r2SCAN+rVV10 run on P42/nmc-phase HfO2 whose cation sites are 18.8% Tb and whose O sites are 4.69% vacant, the vacancies compensating the dopant, 0 GPa, Hf26Tb6O61 quasirandom supercell, single configuration (remark: the tetragonal cell is distorted, and is tetragonal only on average; nearer to cubic than to tetragonal) finished: average QTAIM atomic charge of Tb = 2.22 e, average QTAIM atomic charge of Hf = 2.73 e, average QTAIM atomic charge of O = -1.38 e